Calculated properties

Crystal & Symmetry & Theory & Remark & Result \\
\hline
Cu2ZnPd & Fm-3m, No. 225 & rev-vdW-DF2 & doubtful: the cell and its end members may not have kept one structure & alloy formation enthalpy from the Pm-3m parent compounds CuZn and CuPd -62.24 meV atom⁻¹ \\
Sc2MoAlGa2 & C2/m, No. 12 & r2SCAN & - & N(E) within ~0.4 eV of E_F 0.637 states/eV per atom; maximum phonon frequency at Γ (simulation cell) 392.4 cm-1; alloy formation enthalpy from the R-3m parent compounds Sc2MoAl3 and Sc2MoGa3 -8.090 meV atom⁻¹ \\